[HSE06] CsCuScTe3 (space group P2_1/m, no. 11): calculated band gap = 0.00 eV
[HSE06] Rb3PuCl7 (space group Cm): calculated band gap = 1.97 eV
[r2SCAN] Mn2Co3Si (space group Cmmm, no. 65): calculated band gap = 0.00 eV
[HSE06] K2CdGeSe4 (space group I-42m, no. 121): calculated band gap = 2.66 eV
[HSE06] Rb4OsO4 (space group I4/m, no. 87): calculated band gap = 2.28 eV
[r2SCAN] Pr2Fe12P7 (space group P3) (remark: 4f levels left out): calculated band gap = 0.00 eV
[HSE06] Ac2NBr3 (space group Ibam, no. 72): calculated band gap = 4.22 eV
[r2SCAN] Sr4N2HI (space group R-3m, no. 166): calculated band gap = 2.28 eV
[HSE06] NiRu3Sb8 (space group P2/m): calculated band gap = 0.00 eV
[HSE06] USb2 (space group P4/nmm, no. 129): calculated band gap = 0.00 eV; vs expt.: band gap 0 eV (a metal, no gap)
[r2SCAN] Ba2NiTe2F2 (space group P-4m2): calculated band gap = 0.00 eV
[HSE06] RbPtBi (space group C2/m): calculated band gap = 0.00 eV
[HSE06] NaCeS2 (space group R-3m): calculated band gap = 2.91 eV
[HSE06] C6H10Cl2N2 (space group C2/c, no. 15): calculated band gap = 5.33 eV
[HSE06] Li5MoBr8 (space group Cmmm, no. 65): calculated band gap = 3.71 eV
[HSE06] MgAl6O10 (space group Cm, no. 8): calculated band gap = 4.70 eV